{"formula": "TiV2Ag4", "sg": "I4mm", "xc": "GGA-PBEsol", "remark": "doubtful: the cell and its end members may not have kept one structure", "mixing energy relative to Ti₃Ag₄ and V₃Ag₄ in the I4/mmm structure [meV atom⁻¹]": 114.6}